vdW-DF-cx run on monoclinic Hf2 In3 Ti4 (C2/m) (remark: doubtful: it includes the strain energy of another functional's geometry) finished: formation energy per atom = -0.13 eV/atom
LDA run on beta-Y2Si2O7 (C2/m) (remark: doubtful: it includes the strain energy of another functional's geometry) finished: formation energy per atom = -3.55 eV/atom
LDA run on monoclinic Cl2 Cs2 F4 Ti1 (C2/m) (remark: doubtful: it includes the strain energy of another functional's geometry) finished: formation energy per atom = -2.99 eV/atom
PBEsol+D3(BJ) run on monoclinic Al3 Ga1 Se6 (Cm) (remark: doubtful: it includes the strain energy of another functional's geometry) finished: formation energy per atom = -0.64 eV/atom
BLYP run on Ba2Ir3O9 (I23) (remark: doubtful: it includes the strain energy of another functional's geometry) finished: formation energy per atom = -1.63 eV/atom
HSE06 run on orthorhombic Ge1 Hf1 O8 Sn2 (Cmmm) finished: formation energy per atom = -2.11 eV/atom
HSE06 run on orthorhombic Fe3 Ge4 Mn4 Ni1 (Imm2) (remark: doubtful: it includes the strain energy of another functional's geometry) finished: formation energy per atom = 0.12 eV/atom
SevenNet-0+D3(BJ) (machine-learned potential) run on KGdTe2 (R-3m) finished: formation energy per atom = -1.44 eV/atom
SevenNet-0 (machine-learned potential) run on tetragonal Be2 O7 Si1 Y2 (P-421m) finished: formation energy per atom = -3.20 eV/atom
r²SCAN+D3(BJ) run on monoclinic Al3 Ga1 S2 Se2 (Cm) finished: formation energy per atom = -0.83 eV/atom
MACE-MPA-0+D3(BJ) (machine-learned potential) run on orthorhombic Hf1 O8 Si1 Sn2 (Immm) finished: formation energy per atom = -2.52 eV/atom
MACE-MPA-0 (machine-learned potential) run on monoclinic Ag2 Pd1 Pt1 Rh2 (C2/m) finished: formation energy per atom = 0.09 eV/atom
PBEsol run on Ba2Ru7O18 (P-1) (remark: doubtful) finished: formation energy per atom = -1.41 eV/atom
SG4 run on Sc4Ru3Si (P4/mmm) (remark: doubtful: it includes the strain energy of another functional's geometry) finished: formation energy per atom = -0.58 eV/atom
PBEsol run on hexagonal Hf3 Mn1 Sc3 Se1 Te1 (P-6) finished: formation energy per atom = -0.66 eV/atom
r2SCAN run on tetragonal Ca8 Mg4 Sr1 (I4/mmm) finished: formation energy per atom = -0.01 eV/atom